formula & space group & theory & result \\
\hline
Br7K3Mg2 & Cmmm & r2SCAN+rVV10 & hole effective mass along the a axis 1.3 m0; hole mass along the b-axis 1.4 m0; effective hole mass along the crystallographic c axis 27 m0 \\
AgInUTe3 & Cmcm & r2SCAN+rVV10 & DOS at the Fermi level (SOC included) 0.39 per eV per atom \\
YRh2GaGe & I4mm & r2SCAN meta-GGA & ε2 at 3 eV excluding the intraband (Drude) term 8.6; ε2 at 5 eV excluding the intraband (Drude) term 8.2 \\
KS6SbTe2 & R3 & r2SCAN+rVV10 & electron effective mass m* 0.52 m0 \\
AcNiRuO6 & P312 & r2SCAN+U & in-plane (ab) hole effective mass 16 m0; effective hole mass along the crystallographic c axis 18 m0 \\
AuLaZn2 & Cmcm & r2SCAN meta-GGA & C11 136 GPa; C12 56.7 GPa; C13 64.9 GPa; C22 138 GPa; C23 62.5 GPa; C33 98.4 GPa \\
Zn4MnTe5 & Cm & r2SCAN+rVV10 shifted to the HSE06 gap & n at 589 nm along the indicatrix axis 30° from the crystallographic c axis 2.95; n (λ = 589 nm, E at 60° to a) 2.97; refractive index n at 10° from [010] (λ = 589 nm) 2.97 \\
C4H4CoN2O6V2 & C2/c & r2SCAN+rVV10 & ⟨q_Bader⟩(Co) 1.51 e; ⟨q_Bader⟩(V) 2.26 e; ⟨q_Bader⟩(C) 0.57 e; ⟨q_Bader⟩(O) -1.03 e; ⟨q_Bader⟩(N) -1.31 e; ⟨q_Bader⟩(H) 0.12 e \\
Al4Co3Fe & P4/mmm & r2SCAN meta-GGA & free-carrier plasma frequency 3.30 eV; r.m.s. Fermi speed 4.67 ×10⁵ m/s; product of resistivity and mean free path 22.7 ×10⁻¹⁶ Ω m²; minimum plasma energy ħω_p 3.24 eV; largest principal plasma frequency 3.43 eV; product of resistivity and electron mean free path along the most favourable axis 22.5 ×10⁻¹⁶ Ω m² \\
NbO8V3 & Cm & r2SCAN+U & B/G ratio 2.96; speed of longitudinal sound waves 7.54 km/s; speed of sound (transverse waves) 3.64 km/s; vm 4.09 km/s; characteristic Debye temperature Θ 529 K; minimum lattice contribution to the thermal conductivity 1.6 W/mK \\
AmPRbS4 & P21/m & r2SCAN+rVV10 & V/N 25.4 Å³ per atom \\
InNZr3 & C2/m & r2SCAN meta-GGA & electric field gradient Vzz at In -11.3 ×10²¹ V/m²; (Vxx − Vyy)/Vzz at the In site 0.94; In NQCC (absolute value) 211 MHz; highest In NQR frequency 32.6 MHz; electric field gradient Vzz at N 0.25 ×10²¹ V/m²; (Vxx − Vyy)/Vzz at the N site 0.12 \\